Calculations on hexagonal Au4AgSr in P-6m2 with DFT (PBEsol) yield a volume of 20.6 Å^3/atom.